When N in an interstitial position (Nᵢ) in c-BAs (charge state -1, free-carrier scattering neglected, defect concentration 1 × 10²⁰ cm⁻³) is calculated with PBEsol (partly with r2SCAN force constants) + T-matrix and Boltzmann transport (remark: the same calculation in r2SCAN missed its lab check on dopants that give free carriers; from a small supercell, whose images affect the defect strongly; rough, as an atom is too loosely held to be harmonic; rough, as it relaxed to another structure than r2SCAN's; that move may be an artifact of one k-point; rough, as its distortion may be an artifact of one k-point), the reduction of the lattice thermal conductivity at 300 K is 85 % and the added thermal resistivity at 300 K is 4.5 m K/kW.
We ran r2SCAN + T-matrix and Boltzmann transport on a substitutional Cr impurity (Cr_C) in C (Fd-3m) (charge state 0, 2 unpaired spins, defect concentration 1e20 cm⁻³) (remark: this method missed its lab check; leaves out scattering by the defect's spin or reorientation) and found that its reduction of the lattice thermal conductivity at 300 K is 76 % and its added thermal resistivity at 300 K is 1.3 m K/kW.